DFT results

non-crystalline InGaZnO4 formed by cooling at 3 kelvin per picosecond, O atom (bonded to 2 In and 2 Zn; 3.80 Å from the defect) at an O vacancy (charge 0; the missing O was bonded to 3 In; nearest metals In at 1.7 Å, In at 2.1 Å, In at 2.4 Å, Ga at 2.9 Å and Ga at 3.5 Å); HSE06 on r2SCAN geometries (remark: such values missed their lab check; a learned potential made the glass); quadrupole coupling C_Q of ¹⁷O -1.60 MHz